DFT results

DD-PBE0 on HSE06 geometries predicts that the point defect N_i in c-boron nitride (charge 0, spin 1/2, about D2 symmetry, nucleus: B with 4 N at 1.44 to 1.60 Å, 1.44 Å from the atom with the most spin, mean of 4 alike) has an isotropic hyperfine parameter a for ¹¹B of 12.5 MHz, an A_dip(¹¹B) (A∥ = A_iso + 2A_dip) of 4.88 MHz, a nuclear quadrupole coupling constant of ¹¹B of 0.70 MHz and an atomic spin population (Voronoi partitioning) of 0.016 electrons.